Task: estimate the MS-PBEl result for a (110) slab of CaMgCu (space group P2_1/c) (8.3 Å slab).
Answer: workfunction 2.8 eV

Task: estimate the LDA result for neutral hydrogen in an interstitial position (H_i) in Mo3VS6Se2 (space group P-6m2) (36-atom simulation cell) (remark: doubtful: the moment doesn't fit the electron count, so bands are partly filled on this k-mesh).
Answer: total spin magnetic moment of the cell 0.933 μ_B and max. atomic spin moment m_s 0.313 μ_B

Task: estimate the optB86b-vdW result for Fe2HfSi2 (space group Pbcm).
Answer: average DOS within approximately ±0.4 eV of the Fermi level 0.649 states/eV per atom, spin polarization ratio near the Fermi energy -9.64 % and max. atomic spin moment m_s 0.962 μ_B

Q: What does SG4 give for AgCu2Al4 (space group R-3m)?
A: The average DOS within approximately ±0.2 eV of the Fermi level is 0.286 states/eV per atom.

Q: What does BLYP give for a (100) slab of Ir3Rh (space group I4/mmm) (3.8 Å slab)?
A: The workfunction is 4.9 eV.

Task: estimate the PBEsol result for a (11-20) slab of SrInAlGe2 (space group P3m1) (4.4 Å slab).
Answer: conduction band minimum below the vacuum level 3.6 eV

Q: What does N12-SX give for a (11-20) slab of Na2CdSTe (space group P3m1) (6.8 Å slab)?
A: The calculated E_g^dir is 2.538 eV.

Q: What does HSE06 give for a neutral Zn vacancy (next to 4 Se) in MgZn3SSe3 (space group P3m1) (32-atom cell)?
A: The calculated maximum gap around the Fermi energy is 2.542 eV and the calculated gap between the highest occupied and lowest unoccupied levels is 0.000 eV.

Q: What does TASK give for Bi2SSeI2 (space group Pm)?
A: The electron effective mass m* is 0.36 m₀.

Q: What does r2SCAN give for a thin (001)-oriented layer of Ni4Au2Si7 (~8 Å thick, outermost Ni replaced by Pt)?
A: The average DOS within approximately ±0.2 eV of the Fermi level is 0.362 states/eV per atom.

Q: What does HSE06 give for Ta2Mo (space group P4/mmm)?
A: The average DOS within approximately ±0.4 eV of the Fermi level is 0.775 states/eV per atom.

Q: What does r2SCAN give for a neutral selenium vacancy (VSe) (site 1 of 2) in Hg7Se2Te5 (space group Cm) (42-atom simulation cell)?
A: The mean outward relaxation of the nearest neighbours around the defect is 0.027 Å and the greatest distance moved by any host atom is 2.114 Å.